hybrid DFT (HSE06) run on bixbyite In2O3 (Ia-3), Hf_In-V_O complex finished: (3+/2+) level relative to the valence band maximum = 2.32 eV, (3+/2+) level's depth below the conduction band minimum = 0.28 eV, (2+/+) level relative to the valence band maximum = 2.37 eV, (2+/+) level's depth below the conduction band minimum = 0.23 eV
r2SCAN with HSE06 band edges run on InNbO4 (C2/m), Ni on Nb's site finished: free-to-bound emission linewidth at room temperature (electron capture in charge state -1) = 0.66 eV
hybrid DFT (HSE06) run on TaFeSr2O6(010) surface (P2_1/c), top layer a half layer of O, then a half layer of O and Sr2FeTaO2, from the bulk band edges finished: electron affinity = 3.82 eV
hybrid DFT (HSE06) run on BeAl2SiN4 (I-42m), (110) surface, ending in Al2N2 over BeSiN2, from the bulk band edges finished: VBM depth below vacuum = 6.53 eV
DFT (r2SCAN) run on WGe2 (Pnma), (102) surface, ending in Ge over Ge and Ge finished: E_surf = 1.73 J/m2
hybrid DFT (HSE06) run on GeSiO4 (I-4), (112) surface, ending in O over GeSi, from the bulk band edges finished: electron affinity = 3.00 eV
hybrid DFT (HSE06) run on SnP2O3Cl8(010) surface (P-1), top layer Cl, then Cl, Cl and Cl, from the bulk band edges finished: VBM depth below vacuum = 8.28 eV
r2SCAN+rVV10 run on CsI4 (P21/c), (001) surface, ending in CsI over I finished: half the trace of the surface stress tensor (tensile positive) = 0.1 N/m
r2SCAN with HSE06 band edges run on α-WLa2O6, V_W, 2a site at (0, 0.25, 0.52) finished: zero-phonon line (ZPL) for electron capture at q = -3 = 2.18 eV, lattice reorganization energy λ (e⁻ capture, initial q = -3) = 1.87 eV, mean energy of the phonons coupled to electron capture by a center of charge -3 = 51 meV, lower-bound Huang-Rhys factor for capture of an electron by the defect with charge -3 = 36.7, classical barrier height Eb for radiationless electron capture at defect charge -3 = 0.01 eV
DFT (r2SCAN) run on Al2Mn3Si3(001) surface (P-1), top layer a half layer of Si, then Mn and Al and, on the other side, top layer a half layer of Si, then Mn finished: average surface energy of the two slab faces = 1.79 J/m2, half the trace of the mean surface stress tensor (tensile positive) = 0.5 N/m
r2SCAN+rVV10 run on C10H8Dy2N4O14S (C2/c), hole self-trapping finished: self-trapping energy = 0.93 eV, energy level above the valence band maximum = 2.58 eV, distortion energy E_dist = 1.65 eV
r2SCAN with HSE06 band edges run on Al3ScC3 (P6_3/mmc), Al_C, Wyckoff position 4f (1/3, 2/3, 0.09), most favorable growth conditions for the defect (remark: further charges may be stable) finished: defect formation energy at the valence band maximum (q = +3) = 3.46 eV, defect formation energy at the valence band maximum (q = +2) = 3.78 eV, defect formation energy at the valence band maximum (q = +1) = 4.14 eV, defect formation energy at the valence band maximum (q = 0) = 4.55 eV, defect formation energy at the valence band maximum (q = -1) = 5.27 eV
r2SCAN with HSE06 band edges run on beta-SnB4O7, V_Sn, in the growth limit that most favours this defect (remark: further charges may be stable) finished: defect formation energy at the valence band maximum (q = -1) = 3.50 eV, defect formation energy at the valence band maximum (q = -2) = 4.72 eV
r2SCAN+rVV10 run on CdSnSbP (Cc), (001) surface, ending in half a plane of SbP over CdSn, from the bulk band edges finished: electron affinity = 4.60 eV
DFT (r2SCAN) run on CoSc3C4(001) surface (Immm), top layer Sc, then 2 C finished: E_surf = 1.96 J/m2
hybrid DFT (HSE06) run on HfO2 (Pca21), In on Hf's site (remark: some electrons of In_Hf(-3) may be the host's own; the host may rearrange around In_Hf(-3)) finished: total magnetic moment in charge state -3 = 0 Bohr magnetons
DFT (r2SCAN) run on Ru2YSi2(001) surface (I4/mmm), top layer Si, then 2 Ru finished: vacuum work function = 5.00 eV
DFT (r2SCAN) run on MgVN2 (P2/c), (111) surface, ending in MgVN2 over MgVN2 finished: half the trace of the surface stress tensor (tensile positive) = 3.9 N/m
DD-RSH-CAM run on zinc-blende InP (F-43m), Sn on P's site (remark: further charges may be stable) finished: (+/0) level relative to the valence band maximum = 0.33 eV, (+/0) level's depth below the conduction band minimum = 1.13 eV, (0/-) level relative to the valence band maximum = 0.77 eV, (0/-) level's depth below the conduction band minimum = 0.69 eV
r2SCAN with HSE06 band edges run on ErPO4 (I4_1/amd), Zr_Er, in the growth limit that most favours this defect finished: defect formation energy at the valence band maximum (q = +1) = -3.81 eV, defect formation energy at the valence band maximum (q = 0) = 1.46 eV, defect formation energy at the valence band maximum (q = -1) = 9.27 eV
r2SCAN+rVV10 run on C10H12CoNO7P (P-1) finished: area-normalized exfoliation energy = 40.1 meV/Å^2, exfoliation energy = 18 meV/atom, ionization potential (IP) of the isolated layer = 4.17 eV, single-layer electron affinity = 2.98 eV
hybrid DFT (HSE06) run on Cu2CdSiSeS3 (Pmn2_1), disordered solid solution finished: calculated band gap = 2.13 eV
r2SCAN with HSE06 band edges run on monoclinic Dy2O3, Li_i, in the growth limit that most favours this defect (remark: further charges may be stable) finished: energy of defect formation with the Fermi level at the gap centre = -0.49 eV
r2SCAN+rVV10 with HSE06 band edges run on SnCsSe3 (P-1), P_Se, 2i site at (0.19, 0.62, 0.61), under the growth conditions most favorable for the defect finished: defect formation energy at the valence band maximum (q = +1) = 0.55 eV, defect formation energy at the valence band maximum (q = 0) = 1.47 eV, defect formation energy at the valence band maximum (q = -1) = 2.85 eV